Computed values

S3 Te1 W2 (P3m1), P_S center (site 2 of 6), substitution level 1/18; SCAN (remark: doubtful); calculated widest band gap in the vicinity of the Fermi level 0.281 eV
As2 Ge2 K1 Na1(112̄0) surface (P3m1), 3.8 Å slab; HSE03; IP 3.4 eV